Task: estimate the DFT (r2SCAN) result for the (100) facet of TiRuIrAl intermetallic in F-43m.
Answer: surface energy 3.2 J/m²

Task: estimate the DFT (r2SCAN) result for Ca7Nb8O24 (calcium niobium oxide) in Pm.
Answer: mean atomic volume 12 Å^3/atom

Q: What does r2SCAN+U with independent particles and HSE06's gap, at long wavelengths give for MgBeTi2V2O8 in C2221 (gap: HSE06, wavelength: 589, thickness: 30)?
A: The zero-frequency IPA refractive index n(0) is 2.46 and the long-wavelength birefringence in the independent-particle approximation is 0.094.

Task: estimate the the Boltzmann equation for a metal (on r2SCAN's electron-phonon coupling, with PBEsol's spin-orbit correction) result for YThSb2 in I41/amd (spin-orbit: if heavy).
Answer: phonon contribution to the electrical resistivity at 300 K at the r2SCAN level, with any spin-orbit coupling (SOC) correction included 21.11 micro-ohm cm, phonon-limited resistivity at 300 K along the most conductive direction (r2SCAN, with any spin-orbit correction) 21.02 micro-ohm cm, r2SCAN electrical resistivity anisotropy ratio (max/min, including any SOC correction) 1.01, conduction-electron mean free path at 300 K calculated with r2SCAN plus any correction for spin-orbit interaction 9.5 nm, electron mean free time in the Drude model at 300 K 13.7 fs and electrical resistivity of a square nanowire 8 nm wide at 300 K (r2SCAN, with any SOC correction) 35.2 micro-ohm cm